According to r2SCAN+rVV10, the reaction BCl3(g) → BCl2* + Cl* (dissociative adsorption; the two halves go to neighbouring atoms of two dimers in one row) at whichever two nearby dimer atoms give the lowest path (bare Si and bare Si) on clean silicon (001) surface with a 2×1 reconstruction (slab model with a 2.36 nm² lateral cell) (remark: not checked against measurements; a state with two lone dangling bonds may have a lower, spin-polarized form) has an energy of the product relative to the separated reactants of -2.25 eV.
According to optB88-vdW//rev-vdW-DF2, the bond scission of adsorbed CH2C that gives CHC* and H* on ruthenium (10-11) (remark: not checked against measurements) has a Δ_rE for separately adsorbed species of -0.20 eV.
According to rev-vdW-DF2//r2SCAN+rVV10, the reaction Ru(tmm)(CO)3 → Ru(tmm)(CO)2* + CO (Ru(tmm)(CO)3 = tricarbonyl(trimethylenemethane)ruthenium) at a full inhibitor layer of acetylacetone (enol) (bound by Hacac + OH* → C5H7O2* + H2O; 2.8 per nm²) on wurtzite CoO(0001) with 5.7 bridging OH per nm² (a model of cobalt's native oxide) (1.40 nm² cell) (remark: not checked against measurements; this method nearly closes the oxide's gap) has a ΔE_rxn (separated reactants → adsorbed products) of 1.55 eV and a reaction energy to the fully separated products, referenced to the separated reactants of 1.67 eV.
According to rev-vdW-DF2, the bond scission of adsorbed CH2CNH that gives CH2CN* and H* on copper (111) (remark: not checked against measurements) has a Δ_rE for separately adsorbed species of -0.04 eV.
At the RPBE//r2SCAN+rVV10 level, the etch step (*O)2Si(CH3)2 + HF(g) + HF(g) → (*O)2SiF(CH3) + CH4(g) + HF(g) (HF replacing CH3, with a second HF as the proton's relay) on amorphous SiO2 with 4.1 Si-CH3 per nm² (at the Si that starts bonded to O at 1.64, O at 1.65, C at 1.84 and C at 1.85 Å, whose 1.85 Å bond breaks, 1.45 nm² cell) (remark: not checked against measurements; may include the release of crowding strain; one patch of a glass that a learned potential made; one site of one small amorphous model) shows an E_rxn (non-interacting products minus non-interacting reactants) of -1.68 eV and an energy of reaction from infinitely separated reactants to surface-bound products prior to desorption of -1.49 eV.
At the r2SCAN+rVV10//rev-vdW-DF2 level, the reaction Al(CH3CH(CH2)CH3)* + H* → Al* + CH3CH(CH3)CH3* on Al/Ni-terminated NiAl(110) (remark: this method puts whole depositions too far uphill) shows a Δ_rE for separately adsorbed species of 0.82 eV.
At the RPBE//rev-vdW-DF2 level, the surface step Zn(C2H5)(acac)* → Zn(C2H5)* + acac* on the Ni(111) surface (acac: acetylacetonate) (remark: this method puts whole depositions too far uphill) shows a Δ_rE for separately adsorbed species of -0.35 eV.
According to RPBE//rev-vdW-DF2, acac(ads) + CH3OH(ads) → Hacac(ads) + CH3O(ads) on Rh(211) (Hacac: acetylacetone (enol), acac: acetylacetonate) (remark: not checked against measurements) has a Δ_rE for separately adsorbed species of -0.19 eV.